- Li3AlSiO5 [Pna21]: diffusion Monte Carlo on cohesion (with LDA's fixed nodes) cohesive energy E_coh from diffusion quantum Monte Carlo 5.60 eV/atom
- Nowotny–Juza lithium zinc nitride: diffusion Monte Carlo on cohesion (with LDA's fixed nodes) cohesive energy E_coh from diffusion quantum Monte Carlo 3.00 eV/atom
- AlMg2SbN4 [Pc]: diffusion Monte Carlo on cohesion (with LDA's fixed nodes) cohesive energy E_coh from diffusion quantum Monte Carlo 4.45 eV/atom
- cristobalite-type boron phosphate: diffusion Monte Carlo on cohesion (with LDA's fixed nodes) cohesive energy E_coh from diffusion quantum Monte Carlo 5.94 eV/atom
- H2O (water) [I41/amd]: diffusion Monte Carlo on cohesion (with LDA's fixed nodes) cohesive energy E_coh from diffusion quantum Monte Carlo 3.54 eV/atom [expt.: H2O (hexagonal, P63/mmc): cohesive energy 3.3365 eV per atom (0 K)]
- Be11SiB2C4 [P-4m2]: diffusion Monte Carlo on cohesion (with LDA's fixed nodes) cohesive energy E_coh from diffusion quantum Monte Carlo 4.81 eV/atom
- NaBeAs [P63/mmc]: diffusion Monte Carlo on cohesion (with LDA's fixed nodes) cohesive energy E_coh from diffusion quantum Monte Carlo 2.95 eV/atom
- Mg3TeO6 (magnesium orthotellurate) [R-3]: diffusion Monte Carlo on cohesion (with LDA's fixed nodes) cohesive energy E_coh from diffusion quantum Monte Carlo 4.57 eV/atom